Simulation summary

Q: What does r2SCAN+rVV10 give for BeB2H6 (Ibam)?
A: The mean Bader atomic volume of beryllium is 1.7 Å3, the mean Bader atomic volume of boron is 5.6 Å3 and the mean Bader atomic volume of hydrogen is 10.2 Å3.